Computed values

- ordered In0.125Al0.875N (Cm), Be-for-Al substitution (Be(Al)), an ordered alloy, on the 4b site with 4 N neighbours at a mean 1.89 Å: r²SCAN shortest Be–N separation, defect charge 0 1.67 Å, magnitude of the Be displacement from its lattice site for defect charge 0 0.43 Å, shortest Be–N separation, defect charge -1 1.77 Å, magnitude of the Be displacement from its lattice site for defect charge -1 0.04 Å
- the reaction Al(CH3CH(CH2)CH3)(acac)* → Al(acac)* + CH3CH(CH2)CH3* on Al/Ir-terminated IrAl(110), acac: acetylacetonate: rev-vdW-DF2 d(Al–C) at the transition state for the bond being cleaved 3.16 Å, magnitude of the TS imaginary frequency with the slab atoms held fixed 35 1/cm, net charge on the adsorbate at the saddle point (Bader partitioning) 0.93 e, zero-point energy correction to the forward activation energy 0.02 eV
- Pca2₁ HfO2 with 6.25% Er on cation sites, compensated by vacancies on 1.56% of O sites, stress-free, one quasi-random Hf30Er2O63 cell: GGA-PBEsol mean static dielectric constant at fixed strain 22.2, static k value along the long a-axis at fixed strain 19.8, b-axis static k value at fixed strain 24.0, low-frequency dielectric constant along [001], the polar axis, at constant strain 22.9
- the reaction cyclo[C(CH2CH3)(O)CHCCHCH]* → CH3CH2C(O)CHCCHCH* on Ir(211): RPBE//rev-vdW-DF2 (remark: not checked against measurements) energy change of the surface reaction, each species adsorbed on its own -0.77 eV
- amorphous InGaZnO4 quenched at 3 K/ps, O atom (bonded to 2 In, 1 Ga and 1 Zn; 3.96 Å from the defect) at interstitial H (charge +1; as a hydroxyl; nearest metals Ga at 2.5 Å, Ga at 2.6 Å, In at 2.6 Å, In at 2.7 Å and In at 2.7 Å): r²SCAN (remark: such values missed their lab check; a learned potential made the glass; the sign means little, as η is near 1) electric quadrupole coupling constant C_Q of the O-17 nucleus -3.21 MHz, electric field gradient asymmetry parameter 1
- gaseous hafnium tetrafluoride (HfF4), Hf atom (bonded to 4 F), isolated molecule: r2SCAN on r2SCAN+rVV10 geometries ground-state q_Bader(Hf) 2.69 e, q_Bader(Hf) with the core hole (hole charge included) 2.98 e
- Si3H8* dissociation to SiH3SiH2SiH2* + H* over Si-terminated TiSi(210) (lattice constants b < c < a): optB88-vdW//rev-vdW-DF2 (remark: the same calculation in rev-vdW-DF2 missed its lab check; an adsorbate has partly split; it probably has a faster way to split) activation energy (E_a) relative to the adsorbed reactant state 0.28 eV
- amorphous Si3N4 with 4.3×10¹⁴ cm⁻² NH2 and 4.3×10¹⁴ cm⁻² NH, reaction [C4H10N]H* + RuO4 → [C4H10N]ORuO2(OH)* at a full inhibitor layer of butylamine (bound by BuNH2 → C4H11N*; 1.7 per nm²), 1.16 nm² cell, gas at 10 Pa: transition-state theory on HSE06-D3(BJ)//r2SCAN+rVV10 (remark: not checked against measurements; its edge-sharing tetrahedra may be unusually reactive; its electronic state is in doubt; one patch of a glass that a learned potential made; the adsorbed precursor is ionized, so this holds only at about one per cell; the slab has a lower form; with estimated vibrations) Arrhenius activation energy of the reaction from the adsorbed state at 250 °C 0.88 eV, lg(k/s⁻¹) for the reaction starting from the adsorbed state, 250 °C 2.8
- bare W(110), inhibitor layer of trichloro(propyl)silane (bound by Si(nPr)Cl3 → SiC3H7* + 3 Cl*), 1.48 nm² cell, 0.7 molecules per nm²: r2SCAN+rVV10 work function 4.39 eV
- an isolated pair of neutral Na and Pd atoms, lowest electronic state found, head-on collision, by centre-of-mass energy: scalar-relativistic CCSD(T) (remark: not checked against measurements) r_min at 1 eV 1.871 Å, r_min at 3 eV 1.706 Å, r_min at 10 eV 1.462 Å, r_min at 30 eV 1.227 Å, r_min at 100 eV 0.961 Å, r_min at 1000 eV 0.4981 Å
- wurtzite BeO, migration of the Cu(Be)–Va(Be) pair, path: the lowest for long-range travel within one plane, charge -2: r²SCAN (remark: a rival form or path lies close; the supercell may bias an open shell's anisotropy; not checked against measurements) diffusion barrier at -1.5% volume change under isotropic (hydrostatic) strain 1.977 eV, diffusion barrier at +1.5% volume change under isotropic (hydrostatic) strain 1.971 eV, migration energy at -2% biaxial strain in the (001) plane 2.093 eV, migration energy at +2% biaxial strain in the (001) plane 1.817 eV, migration energy at -1% strain under uniaxial stress along [100], most favorable orientation 1.927 eV, migration energy at +1% strain under uniaxial stress along [100], most favorable orientation 1.892 eV
- the gas-phase reaction SiH2F2 → SiHF2 + H: CCSD(T)//PBE0-D3(BJ) (remark: not checked against measurements) enthalpy of reaction at 298 K 405.6 kJ mol⁻¹